Calculated properties

* amorphous Ru54Mo36N10, melt-quenched: DFT (PBEsol) (remark: a learned potential made the glass) typical distance from N to the nearest atom of the same element 3.14 Å, typical N→Mo NN distance 2.03 Å, typical N→Ru NN distance 2.04 Å, typical distance from Mo to the nearest atom of the same element 2.70 Å, typical Mo→Ru NN distance 2.52 Å, typical distance from Ru to the nearest atom of the same element 2.56 Å